Calculated properties

Formula & System & Method & Remark & Result \\
\hline
thermal ALD of RuSi using RuH₂(PF₃)₄ followed by SiH₃N(CH₃)₂ on Ru/Si-terminated CsCl-type RuSi(110) & doses: 10 Pa for 2 s then 100 Pa for 10 s, with 5 s purges & a mean-field microkinetic model on rev-vdW-DF2 (worse than guessing on published processes) & this model missed its lab check; growth from the precursor alone may be false; saturation is unsure, as dense layers rebuild the surface; no growth of RuSi, with solid C favoured; that may be false, as this functional puts deposition too far uphill & net number of Ru atoms deposited per unit area per cycle at 200 °C 0.016 atoms/nm²; net number of Si atoms deposited per unit area per cycle at 200 °C 0.024 atoms/nm² \\
reaction MoO2(acac)2* → MoO(acac)2* + O* on Mo(321) & acac: acetylacetonate & RPBE//rev-vdW-DF2 & the barrier may be far too high, as the path may not begin at the reactant's lowest pose & activation energy from the adsorbed reactant 0.52 eV; transition-state energy relative to the gas-phase reactant -3.02 eV \\